Computed values

| Formula | Symmetry | Case | Method | Result |
|---|---|---|---|---|
| Cu₃Ni₃Sn₂ | Pm | - | r²SCAN | shortest bond length from Cu to its first coordination sphere 2.565 angstrom; d_max from Cu to its first coordination shell 2.832 angstrom |
| La4SbP2Te | P2/m | on the lattice of La4SbP2Se | r²SCAN | average nearest-neighbour interatomic distance 3.045 angstrom; ⟨d⟩ from the Te site to its 6 NNs 3.222 angstrom |